First-principles data

crystal; space group; system; theory; remark; density of states within about 0.4 eV of the Fermi level [states/eV per atom]
Au2InSn3; P-6m2; Zn substituting for Sn (site 4 of 4), 1 in 18; DFT (LDA); doubtful; 0.457
calcium copper silicide CaCu11Si; P-1; neutral vacancy on the Cu sublattice (VCu) (next to 1 Ca, 12 Cu and 1 Si), 26 atoms/cell; DFT-PBEsol; -; 0.332
Pd9PtAl4; P1; close pair; DFT-HSE06; -; 0.262
Ge4C; P-1; As at the Ge position (AsGe) (site 4 of 4), 1 of 24 replaced; DFT (LDA); -; 0.118